Computed values

PBE gives neutral antimony on the tellurium site in LiSbTe₂ (space group R3̄m) (28-atom supercell, -1% in-plane biaxial strain, (0001)-oriented in the ordered crystal's frame) a mean radial shift ⟨Δr⟩ of the defect's first neighbours (negative if inward) of 0.010 Å and a maximum displacement of a host atom from its unrelaxed position of 0.147 Å.

PBEsol predicts that a neutral Si vacancy (site 2 of 5) in SiSn (space group Cm) (30-atom cell) has a mean radial shift ⟨Δr⟩ of the defect's first neighbours (negative if inward) of -0.384 Å and a maximum displacement of a host atom from its unrelaxed position of 1.735 Å.

r2SCAN gives a neutral Ge-on-Si antisite (next to 2 Ge and 8 Mo) in V2Mo8Ge3Si3 (space group C2) (32-atom cell) a mean radial shift ⟨Δr⟩ of the defect's first neighbours (negative if inward) of 0.028 Å and a maximum displacement of a host atom from its unrelaxed position of 0.032 Å.

PBE gives neutral tantalum on the boron site (site 2 of 2) in ordered BTa₀.₅Nb₀.₅O₄ (space group I4̄m2) (48 atoms per supercell) a mean radial shift ⟨Δr⟩ of the defect's first neighbours (negative if inward) of 0.318 Å and a maximum displacement of a host atom from its unrelaxed position of 0.329 Å.

PBEsol predicts that a neutral As vacancy in CuAu-ordered AlInAs2 (space group P-4m2) (under +2.4% of biaxial strain in the (001) plane (on the ordered crystal's own axes), 32-atom cell) has a mean radial shift ⟨Δr⟩ of the defect's first neighbours (negative if inward) of -0.145 Å and a maximum displacement of a host atom from its unrelaxed position of 0.554 Å.

PBEsol gives neutral zinc on the indium site in ScZnInO₄ (space group R3m) (28 atoms per supercell) a mean radial shift ⟨Δr⟩ of the defect's first neighbours (negative if inward) of -0.032 Å and a maximum displacement of a host atom from its unrelaxed position of 0.068 Å.

PBE predicts that a neutral vacancy on the barium sublattice in BaS₂ (space group C2/c) (24 atoms per supercell) has a mean radial shift ⟨Δr⟩ of the defect's first neighbours (negative if inward) of 0.052 Å and a maximum displacement of a host atom from its unrelaxed position of 0.157 Å.

PBEsol gives a neutral vacancy on the oxygen sublattice (next to 1 Sb and 2 V) in SbVO₄ (space group I4̄m2) (24 atoms per supercell) a mean radial shift ⟨Δr⟩ of the defect's first neighbours (negative if inward) of 0.025 Å and a maximum displacement of a host atom from its unrelaxed position of 0.432 Å.

PBE gives neutral tellurium on the gallium site (site 2 of 2) in defect chalcopyrite CdGa₂Te₄ (35 atoms per supercell) a mean radial shift ⟨Δr⟩ of the defect's first neighbours (negative if inward) of 0.351 Å and a maximum displacement of a host atom from its unrelaxed position of 0.419 Å.

PBE+D3(BJ) predicts that a neutral vacancy on the sulfur sublattice (site 3 of 3) in ordered BiSbS₁.₅Te₁.₅ (space group Cm) (30 atoms per supercell) has a mean radial shift ⟨Δr⟩ of the defect's first neighbours (negative if inward) of -0.146 Å and a maximum displacement of a host atom from its unrelaxed position of 0.153 Å.

r2SCAN predicts that a neutral vacancy on the antimony sublattice in PbSb₂O₃S₃ (space group Cm) (27 atoms per supercell) has a mean radial shift ⟨Δr⟩ of the defect's first neighbours (negative if inward) of 0.520 Å and a maximum displacement of a host atom from its unrelaxed position of 1.641 Å.

r2SCAN gives a neutral vacancy on the oxygen sublattice (next to 2 Ir and 1 W) in WTiIr₂O₈ (space group Immm) (24 atoms per supercell) a mean radial shift ⟨Δr⟩ of the defect's first neighbours (negative if inward) of -0.082 Å and a maximum displacement of a host atom from its unrelaxed position of 0.110 Å.